At the HSE06 on r2SCAN+rVV10 geometries level, monoclinic P21/c ZrO2 with 9.38% cation-site Ba doping and 4.69% of O sites vacant for charge compensation (zero external stress, random alloy modelled by one Zr29Ba3O61 SQS) (remark: not checked against measurements; the polar phase is strongly distorted) shows a highest filled level relative to the polar Pca21 phase's (aligned at the anions) of 0.00 eV and a lowest empty level relative to the polar Pca21 phase's (aligned at the anions) of -0.12 eV.
According to CCSD(T)//PBE0-D3(BJ), the gas-phase reaction NbF5(CO) → NbF5 + CO (remark: not checked against measurements) has a bond dissociation enthalpy at 298 K of 33.4 kJ/mol.
According to r2SCAN+rVV10, a slab model of the monoclinic HfO2 (-111) surface (P21/c, free-standing, 5 cation layers) (1 HCl adsorbed on each surface per 44 Å² cell) (remark: not checked against measurements; sensitive to the arrangement of H; the k-mesh can miss a band edge) has an electron affinity (from the bulk band edge, mean of both faces) of 2.83 eV.
According to scalar-relativistic r2SCAN, an isolated Ag⁰–Sb⁰ atom pair (state: lowest found, ratio: interaction energy / unscreened nuclear repulsion energy) (remark: not checked against measurements) has a screening function (2.4 Å apart) of -0.000110.